First-principles data

## intermetallic TaMn, (110)-oriented slab, approximately 13 Å thick
WC results
DOS near E_F (about ±0.2 eV): 0.845 states/eV per atom

## SrMgGe3 [Cmcm], (001) surface, 8.1 Å film
HSEsol results
DOS near E_F (about ±0.2 eV): 0.239 states/eV per atom

## monoclinic intermetallic Ag2Al [C2/c]
LDA results
DOS near E_F (about ±0.2 eV): 0.305 states/eV per atom

## monoclinic Ge2PSc6Te3(010) [C2/m], slab thickness = 17.7 Å
PBEsol results
DOS near E_F (about ±0.2 eV): 0.408 states/eV per atom